Simulation summary

| Crystal | Space group | System | Functional | Surface energy σ [J/m2] |
|---|---|---|---|---|
| MgGa2SiN4 | I-42m | (101) surface | r²SCAN | 2.61 |
| CaLa2Te4 | I-42d | (001) surface | r²SCAN | 0.52 |